Task: estimate the SCAN result for NbRuNiSi2 (I-4m2, No. 119) (remark: doubtful: it includes the strain energy of another functional's geometry).
Answer: formation energy per atom -0.53 eV atom⁻¹

Q: What does PBEsol give for PtCoNiSi6 (I4mm, No. 107) (pressure: 6 GPa)?
A: The DOS within ~0.2 eV of EF is 0.132 states/eV per atom.